Calculated properties

r2SCAN meta-GGA predicts that orthorhombic Fe2CoNi intermetallic (Pmmm, #47) has a maximum on-site magnetic moment of 3.10 μB, a magnetization of 2.21 T, a magnitude of the spin polarisation P at the Fermi energy of 69 % and an energy of the lowest non-ferromagnetic order relative to the ferromagnetic state of 47 meV per magnetic atom.